Simulation summary

compound	symmetry	case	method	E_vac − E_CBM [eV]
(001) monoclinic ordered Hf₀.₅Ti₀.₅O₂ surface	C2/m	film 6.5 angstroms in thickness	DFT-r2SCAN	3.23